## ZnCdAt4 (space group I-4), 1 + 1 superlattice
rev-vdW-DF2 results
cell volume per atom: 43.3 Å3/atom

## In4Se7Sn (space group No. 164)
DFT (LDA) results
cell volume per atom: 24.0 Å3/atom

## AgMo4RuW2 (space group No. 47)
PET-OMAD-S (machine-learned potential) results
cell volume per atom: 15.3 Å3/atom

## Cl6LiRbTe (space group No. 149)
HISS results
cell volume per atom: 31.2 Å3/atom